MgIrP (Pnma), neutral missing P atom, 24-atom cell | hybrid DFT (HSE06) | density of states N(E) averaged over approximately E<sub>F</sub> ± 0.4 eV 0.186 states/eV per atom
SrScPO (Pmc21), neutral O interstitial, 32-atom cell, from the pure elements | rev-vdW-DF2 (remark: doubtful: it includes the strain energy of another functional's geometry) | energy of formation -2.89 eV
Ti3TeSe2 (C2/m) | DFT-LDA (remark: doubtful: it includes the strain energy of another functional's geometry) | excess enthalpy over a mechanical mixture of P4/nmm TiTe and P4/nmm TiSe 10.84 meV/atom
Ca<sub>3</sub>Mg<sub>4</sub>La (P4/mmm), (110)-oriented surface, 11.1 Å film | r2SCAN+SOC | density of states N(E) averaged over approximately E<sub>F</sub> ± 0.2 eV 0.996 states/eV per atom